Relaxed structures from a DFT study of an extra H atom in amorphous Ru80P20

They can include metastable forms, forms that only their symmetry keeps from distorting, and reference structures, such as a clean host or a free molecule. Many lattices were held, and may come from another functional. Learned potentials proposed many of the starting structures, and made any amorphous part.

A cell of the glass with one added H atom (1 H, 20 P and 80 Ru atoms), relaxed in r2SCAN:
101
Lattice="11.1225 -0.0369 0.0317 -0.0376 11.103 0.1489 0.0328 0.1496 10.9255" pbc="T T T"
P 10.002 -0.01 0.323
Ru 3.478 1.108 0.442
Ru 6.569 6.808 0.423
P 0.834 1.966 0.566
Ru 8.125 4.556 0.601
Ru 3.473 6.188 0.596
Ru 9.315 6.915 0.57
P 3.393 9.951 0.636
Ru 0.848 6.082 0.802
Ru 2.375 3.697 0.932
Ru 5.297 4.361 0.929
H 4.863 7.384 0.987
Ru 1.113 10.891 1.249
Ru 10.622 3.751 1.3
Ru 6.338 0.575 1.419
Ru 8.807 1.901 1.397
Ru 7.899 9.094 1.429
Ru 11.096 8.421 1.621
P 6.719 2.781 1.705
Ru 5.152 9.129 1.863
Ru 2.61 7.897 2.22
P 7.714 6.913 2.379
P 3.649 4.856 2.627
Ru 4.362 1.988 2.772
Ru 10.199 5.946 2.782
Ru 5.269 6.635 2.84
Ru 9.925 10.747 2.769
Ru 1.742 1.759 2.868
Ru 3.08 10.491 2.933
Ru 8.651 3.91 3.056
Ru 1.206 4.624 3.132
P 7.634 10.565 3.157
Ru 10.366 2.111 3.422
P 0.884 9.79 3.377
Ru 5.995 3.94 3.569
Ru 9.344 8.336 3.656
Ru 7.632 1.597 3.85
Ru 0.862 7.584 4.006
Ru 6.768 8.624 4.024
Ru 5.348 10.976 3.977
Ru 4.26 8.605 4.238
Ru 7.901 5.999 4.449
Ru 3.105 6.364 4.427
Ru 3.407 3.682 4.636
Ru 0.263 0.215 4.852
Ru 3.141 0.97 4.931
Ru 10.216 4.379 5.076
P 10.045 6.721 5.113
Ru 5.429 2.066 5.314
Ru 8.735 10.447 5.279
P 1.519 4.89 5.415
Ru 1.07 2.546 5.477
Ru 2.104 9.494 5.481
Ru 7.69 3.581 5.67
P 5.444 4.632 5.706
Ru 5.55 6.888 5.722
Ru 9.558 1.861 5.848
P 7.13 0.656 6.05
Ru 10.748 8.926 6.015
Ru 5.966 9.652 6.239
Ru 8.123 8.011 6.393
Ru 1.579 7.03 6.461
P 3.794 10.587 6.805
Ru 3.366 2.575 7.049
Ru 3.564 5.226 6.964
Ru 1.606 0.558 7.158
Ru 7.494 5.616 7.163
Ru 3.772 8.327 7.248
Ru 10.127 6.229 7.303
Ru 5.729 3.472 7.64
Ru 9.437 3.781 7.644
Ru 0.922 4.479 7.618
P 0.077 2.223 7.669
Ru 5.382 0.833 7.775
Ru 9.963 11.107 7.87
Ru 7.872 1.713 7.952
P 9.722 8.756 7.985
Ru 1.377 9.05 8.031
Ru 6.222 7.726 8.096
Ru 7.477 10.118 8.276
P 4.595 6.338 8.767
Ru 2.356 6.724 9.019
Ru 8.488 6.976 9.123
Ru 3.197 10.569 9.101
P 4.054 1.915 9.254
Ru 1.779 2.393 9.353
Ru 6.479 5.119 9.494
Ru 10.997 7.454 9.474
P 8.216 3.462 9.61
Ru 3.905 4.289 9.576
Ru 0.625 10.928 9.632
Ru 10.169 2.091 9.857
P 1.489 4.768 9.905
Ru 10.246 5.022 9.852
Ru 4.407 8.294 10.073
Ru 6.089 2.472 10.195
P 6.947 8.96 10.203
Ru 9.44 9.387 10.18
Ru 7.965 0.511 10.255
Ru 5.514 10.743 10.326
Ru 1.827 8.795 10.592

A cell of the glass with one added H atom (1 H, 20 P and 80 Ru atoms), relaxed in r2SCAN:
101
Lattice="10.9664 0.1752 0.0706 0.176 11.0493 0.0151 0.0717 0.0145 11.1992" pbc="T T T"
Ru 2.949 9.816 0.046
Ru 10.589 6.393 0.137
Ru 7.842 5.529 0.199
Ru 7.956 10.497 0.22
Ru 5.178 5.863 0.404
Ru 10.094 0.838 0.664
P 2.321 7.712 0.92
Ru 5.419 10.61 1.127
P 3.23 0.687 1.52
Ru 6.874 3.359 1.484
Ru 2.915 3.297 1.551
Ru 8.697 7.726 1.689
Ru 9.423 4.019 1.86
Ru 4.457 8.303 1.852
Ru 0.881 5.002 2.014
P 6.361 7.047 1.97
Ru 0.561 2.229 2.132
Ru 0.391 7.83 2.118
Ru 1.16 10.635 2.132
Ru 3.193 5.917 2.277
Ru 9.628 10.058 2.348
Ru 7.576 0.97 2.359
Ru 5.047 1.809 2.617
Ru 7.002 9.411 2.703
Ru 5.032 4.385 2.811
P 9.829 6.103 2.892
Ru 7.55 5.548 3.142
P 9.109 2.345 3.339
Ru 2.492 1.254 3.59
Ru 4.64 10.325 3.736
Ru 2.554 8 3.756
Ru 6.869 2.999 4.147
Ru 2.831 3.81 4.12
Ru 4.958 6.848 4.061
P 6.31 0.491 4.218
Ru 10.942 3.936 4.179
Ru 10.753 1.074 4.321
Ru 0.196 9.292 4.31
Ru 0.499 6.487 4.407
Ru 8.908 7.94 4.428
P 2.357 10.203 4.422
Ru 8.568 10.509 4.595
P 7.031 6.774 5.041
Ru 4.523 1.936 5.177
H 9.467 4.54 5.219
Ru 6.364 9.004 5.348
Ru 4.994 4.452 5.423
Ru 3.016 6.257 5.584
Ru 9.081 2.766 5.658
P 1.383 4.673 5.754
Ru 3.711 8.936 5.938
Ru 7.585 4.813 6.073
Ru 0.699 2.306 6.219
P 10.128 7.093 6.277
Ru 7.026 1.122 6.373
Ru 1.292 10.603 6.416
Ru 1.247 8.026 6.633
Ru 9.704 9.358 6.631
Ru 3.065 3.511 6.831
Ru 10.299 4.836 6.803
Ru 5.368 6.683 6.786
P 2.769 1.226 6.916
Ru 9.731 0.877 7.022
Ru 4.876 11.052 6.952
Ru 7.921 7.365 7.147
P 7.546 10.027 7.056
Ru 5.301 2.502 7.78
P 6.22 4.606 7.78
P 3.333 7.28 7.894
Ru 1.703 5.611 8.042
Ru 7.986 2.591 8.134
Ru 5.813 8.885 8.158
Ru 2.843 9.508 8.394
Ru 1.123 0.929 8.61
Ru 10.268 7.221 8.629
Ru 10.514 2.993 8.685
Ru 4.169 5.147 8.729
Ru 11.092 9.83 8.67
Ru 8.495 5.037 8.798
Ru 6.512 0.426 9.002
Ru 3.702 0.875 9.146
Ru 8.439 9.313 9.102
Ru 6.411 6.521 9.238
Ru 2.359 3.249 9.34
P 10.921 5.12 9.377
Ru 9.157 0.727 9.485
Ru 1.513 7.821 9.961
Ru 6.348 3.983 10.078
Ru 4.131 7.661 10.079
P 5.053 9.952 10.081
P 8.703 7.452 10.405
P 0.935 10.521 10.568
Ru 8.843 3.184 10.66
P 4.081 3.987 10.792
Ru 2.301 5.49 10.907
Ru 4.961 1.918 11.018
Ru 1.839 1.398 11.131
P 7.229 1.611 11.082
Ru 0.344 3.508 11.129
Ru 6.586 8.351 11.116
Ru 10.291 9.102 11.175

A cell of the glass with one added H atom (1 H, 20 P and 80 Ru atoms), relaxed in r2SCAN:
101
Lattice="11.131 -0.2827 -0.0739 -0.2838 11.0892 -0.14 -0.073 -0.1386 11.0361" pbc="T T T"
Ru 5.255 2.191 -0.031
Ru 1.666 0.284 0.09
Ru 5.293 10.5 0.079
Ru 10.183 0.585 0.2
Ru 2.303 4.888 0.229
Ru 10.859 5.72 0.17
Ru 2.215 7.777 0.233
Ru 10.847 8.72 0.341
Ru 6.993 6.593 0.444
P 3.127 9.96 0.39
Ru 4.909 7.967 0.849
Ru 7.629 0.745 1.075
Ru 9.372 2.834 1.142
Ru 5.207 4.833 1.121
Ru 7.201 9.135 1.216
Ru 0.928 2.801 1.557
P 3.451 6.374 1.669
Ru 3.777 0.998 1.762
Ru 7.683 4.635 1.864
Ru 9.051 6.876 1.854
P 1.058 5.101 2.138
P 0.67 0.484 2.196
Ru 1.78 9.67 2.184
Ru 5.986 2.528 2.339
Ru 9.362 10.541 2.322
Ru 0.528 7.448 2.414
Ru 3.502 3.596 2.678
Ru 6.413 7.216 2.879
Ru 5.29 10.71 2.89
Ru 10.121 4.482 2.958
P 9.998 8.496 3.195
P 8.134 1.022 3.252
Ru 3.947 8.455 3.265
Ru 10.386 1.867 3.578
Ru 2.032 1.566 3.712
Ru 5.937 4.727 3.72
Ru 2.425 6.105 3.724
Ru 7.464 9.466 3.747
Ru 7.981 3.15 4.04
Ru 4.511 1.721 4.155
Ru 1.187 3.819 4.239
Ru 8.429 5.848 4.255
Ru 0.259 10.498 4.256
Ru 3.124 10.55 4.42
Ru 1.626 8.423 4.616
P 3.804 4.438 4.786
Ru -0.114 6.511 4.805
Ru 4.718 6.686 4.922
Ru 6.902 0.567 5.101
P 7.223 7.713 5.132
Ru 9.503 -0.063 5.348
Ru 5.268 9.455 5.312
Ru 9.625 8.391 5.419
Ru 10.182 3.947 5.604
Ru 0.411 1.806 5.928
Ru 5.693 3.137 5.922
Ru 2.988 2.881 6.206
P 7.871 3.854 6.231
P 2.824 7.305 6.219
Ru 6.659 5.807 6.334
P 2.282 0.55 6.43
Ru 1.658 5.317 6.363
Ru 4.642 0.741 6.573
Ru 9.351 6.208 6.777
Ru 0.115 10.34 6.841
P 7.688 10.559 6.839
Ru 0.509 7.727 6.992
Ru 2.916 9.598 7.019
Ru 4.171 5.039 7.234
Ru 7.605 8.294 7.338
Ru 4.879 7.614 7.363
Ru 7.064 1.635 7.531
P 0.101 3.249 7.697
Ru 9.706 0.967 7.758
Ru 5.584 10.129 7.933
Ru 9.031 3.555 8.141
Ru 4.737 2.718 8.326
H 6.333 3.393 8.447
Ru -0.042 5.59 8.495
Ru 2.446 6.682 8.536
Ru 1.338 1.302 8.602
Ru 2.101 3.979 8.58
P 6.506 6.013 8.578
Ru 9.98 8.492 8.628
Ru 1.377 9.471 9.096
P 10.516 10.677 9.111
Ru 3.751 0.273 9.235
Ru 8.623 6.336 9.431
Ru 3.859 8.765 9.435
Ru 8.001 10.295 9.368
P 6.277 0.781 9.547
Ru 6.388 8.157 9.647
P 0.435 7.412 9.721
Ru 8.311 1.823 9.934
Ru 4.594 6.165 9.856
Ru 6.791 4.204 10.024
P 4.17 3.961 10.122
Ru -0.061 3.228 10.205
P 9.06 4.227 10.461
Ru 2.583 2.308 10.587
P 8.607 8.376 10.626
